DFT results

HISS gives Rh$_{2}$Pd$_{13}$ [P-1] (remark: doubtful) a maximum site-projected spin moment of 1.739 μB.